First-principles data

When the Ta_Hf defect in ferroelectric orthorhombic HfO2 (charge -1, spin 1, about C1 symmetry, nucleus: O with 2 Hf at 2.08 Å and 1 Ta at 2.12 Å, 2.12 Å from the atom with the most spin) is calculated with PBEsol on HSE06 geometries (remark: the electron may be partly the host's own), the ¹⁷O isotropic hyperfine coupling constant is 3.76 MHz, the axial component of the ¹⁷O hyperfine tensor, (A∥ − A_iso)/2 is 0.97 MHz, the electric quadrupole interaction constant eQV_zz/h of O-17 is 1.88 MHz and the net spin within the atom's Voronoi cell is 0.065 electrons.
We ran DD-PBE0 on HSE06 geometries on a Zr_Si-C_Si pair in alpha-quartz SiO2 in P3221, no. 154 (charge -1, spin 1/2, about C1 symmetry, nucleus: O with 1 C at 1.38 Å and 1 Si at 1.63 Å, 1.38 Å from the atom with the most spin) (remark: a lower, rearranged state exists) and found that its ¹⁷O isotropic hyperfine coupling constant is -17.3 MHz, its axial component of the ¹⁷O hyperfine tensor, (A∥ − A_iso)/2 is -17.5 MHz, its electric quadrupole interaction constant eQV_zz/h of O-17 is -8.56 MHz and its net spin within the atom's Voronoi cell is 0.090 electrons.
We ran hybrid DFT (HSE06) on an O_i-Si_Al pair in alpha-Al2O3 (charge 0, spin 1/2, about C1 symmetry, nucleus: O with 3 Al at 1.83 to 1.94 Å and 1 O at 1.89 Å, 1.89 Å from the atom with the most spin) (remark: this charge is never the stable one) and found that its ¹⁷O isotropic hyperfine coupling constant is -64.3 MHz, its axial component of the ¹⁷O hyperfine tensor, (A∥ − A_iso)/2 is -80.7 MHz, its electric quadrupole interaction constant eQV_zz/h of O-17 is -4.87 MHz, its quadrupole asymmetry parameter is 0.71, its net spin within the atom's Voronoi cell is 0.453 electrons and its spin-up minus spin-down s occupation in the atom's PAW sphere is 0.011 electrons.
We ran PBEsol on HSE06 geometries on a S_O-N_O pair in β-Ga2O3 in C2/m, no. 12 (charge 0, spin 1/2, on the O site with 3 Ga at a mean 1.91 Å and the O site with 3 Ga at a mean 1.87 Å, about C1 symmetry, nucleus: O with 3 Ga at 1.84 to 1.94 Å, 3.03 Å from the atom with the most spin) (remark: this charge is never the stable one) and found that its ¹⁷O isotropic hyperfine coupling constant is -0.62 MHz, its axial component of the ¹⁷O hyperfine tensor, (A∥ − A_iso)/2 is -4.10 MHz, its electric quadrupole interaction constant eQV_zz/h of O-17 is 6.27 MHz and its net spin within the atom's Voronoi cell is 0.024 electrons.
When Sc on Ge's site in rutile GeO2 in P42/mnm (charge 0, spin 1/2, about Cs symmetry, nucleus: O with 2 Ge at 1.82 to 1.84 Å and 1 Sc at 2.02 Å, 2.86 Å from the atom with the most spin, mean of 2 alike) is calculated with DD-PBE0 on HSE06 geometries, the ¹⁷O isotropic hyperfine coupling constant is -3.06 MHz, the axial component of the ¹⁷O hyperfine tensor, (A∥ − A_iso)/2 is -3.40 MHz and the net spin within the atom's Voronoi cell is 0.017 electrons.
When the Mo_Zr defect in m-ZrO2 (charge 0, spin 1, about C1 symmetry, nucleus: O with 1 Mo at 2.02 Å and 2 Zr at 2.07 to 2.17 Å, 2.02 Å from the atom with the most spin) is calculated with DD-PBE0 on HSE06 geometries, the ¹⁷O isotropic hyperfine coupling constant is -1.41 MHz, the axial component of the ¹⁷O hyperfine tensor, (A∥ − A_iso)/2 is -2.47 MHz, the electric quadrupole interaction constant eQV_zz/h of O-17 is -2.25 MHz and the net spin within the atom's Voronoi cell is 0.050 electrons.
When a Ti_Hf-Si_Hf pair in hafnon (HfSiO4) (charge -1, spin 1/2, about Cs symmetry, nucleus: O with 1 Si at 1.63 Å, 1 Ti at 1.97 Å and 1 Hf at 2.17 Å, 1.97 Å from the atom with the most spin) is calculated with DD-PBE0 on HSE06 geometries, the ¹⁷O isotropic hyperfine coupling constant is 6.08 MHz, the axial component of the ¹⁷O hyperfine tensor, (A∥ − A_iso)/2 is -1.93 MHz, the electric quadrupole interaction constant eQV_zz/h of O-17 is -2.64 MHz and the net spin within the atom's Voronoi cell is 0.018 electrons.
We ran PBEsol on HSE06 geometries on a H_i-W_Hf pair in ordered Hf0.5Zr0.5O2 in Pc, no. 7 (polar orthorhombic phase, Hf and Zr in alternate (001) planes, charge +1, spin 1, about C1 symmetry, nucleus: O with 1 W at 2.07 Å, 2 Zr at 2.15 to 2.28 Å and 1 Hf at 2.23 Å, 2.07 Å from the atom with the most spin) and found that its ¹⁷O isotropic hyperfine coupling constant is 1.68 MHz, its axial component of the ¹⁷O hyperfine tensor, (A∥ − A_iso)/2 is 2.16 MHz and its net spin within the atom's Voronoi cell is 0.075 electrons.
We ran PBEsol on HSE06 geometries on a N_O-N_O pair in MgO (charge -1, spin 1/2, about D2h symmetry, nucleus: O with 6 Mg at 2.08 to 2.14 Å, 3.02 Å from the atom with the most spin, mean of 8 alike) and found that its ¹⁷O isotropic hyperfine coupling constant is -0.41 MHz, its axial component of the ¹⁷O hyperfine tensor, (A∥ − A_iso)/2 is -1.04 MHz, its electric quadrupole interaction constant eQV_zz/h of O-17 is 0.19 MHz and its net spin within the atom's Voronoi cell is 0.005 electrons.
When the Ru_Ti defect in rutile TiO2 in P42/mnm, no. 136 (charge 0, spin 1, about D2h symmetry, nucleus: O with 3 Ti at 1.91 to 1.99 Å, 5.39 Å from the atom with the most spin, mean of 4 alike) is calculated with DD-PBE0 on HSE06 geometries, the ¹⁷O isotropic hyperfine coupling constant is -0.22 MHz, the axial component of the ¹⁷O hyperfine tensor, (A∥ − A_iso)/2 is -0.27 MHz and the net spin within the atom's Voronoi cell is 0.003 electrons.
We ran DD-PBE0 on HSE06 geometries on the Rh_Ti defect in antiferrodistortive TiSrO3 (charge +1, spin 1, about C1 symmetry, nucleus: O with 1 Ti at 1.93 Å, 1 Rh at 1.99 Å and 2 Sr at 2.67 to 2.70 Å, 1.99 Å from the atom with the most spin) (remark: some of the distortion may be the host's own) and found that its ¹⁷O isotropic hyperfine coupling constant is -0.17 MHz, its axial component of the ¹⁷O hyperfine tensor, (A∥ − A_iso)/2 is -2.67 MHz, its electric quadrupole interaction constant eQV_zz/h of O-17 is -5.53 MHz and its net spin within the atom's Voronoi cell is 0.023 electrons.
We ran PBEsol on HSE06 geometries on a Zr_Y-Ca_Y pair in C-type Y2O3 (charge +1, spin 1/2, on the Y site with 6 O at a mean 2.28 Å and the Y site with 6 O at a mean 2.28 Å, about C1 symmetry, nucleus: O with 4 Y at 2.25 to 2.34 Å, 2.85 Å from the atom with the most spin) and found that its ¹⁷O isotropic hyperfine coupling constant is -4.25 MHz, its axial component of the ¹⁷O hyperfine tensor, (A∥ − A_iso)/2 is -13.8 MHz, its electric quadrupole interaction constant eQV_zz/h of O-17 is 1.07 MHz and its net spin within the atom's Voronoi cell is 0.091 electrons.